orthorhombic Ca2N3Ta [Cmce] | r²SCAN | V/N 15.6 Å3/atom
monoclinic PbS3 [P21/m] | HSE | computed E_gap 0.59 eV
monoclinic Ba2CaCuF14Mn2 [C2/c] | r2SCAN+U | shear modulus μ 28.8 GPa | elastic modulus (E) 74.4 GPa | negative ratio of transverse to axial strain 0.29 | crystal density 4.58 g/cc | inverse volume compressibility 59.4 GPa | A^U 0.20
monoclinic C9H16N2O7S [P21] | r2SCAN+rVV10 | effective electron mass in the a direction 4.3 mₑ | effective electron mass in the b direction 12 mₑ